Within r2SCAN, In3Ga5P2As6 (R3m) (shear strain of +2.4% between the [1-100] and [0001] directions) is found to have a lowest zone-center optical phonon frequency (negative if imaginary) of 26.64 1/cm.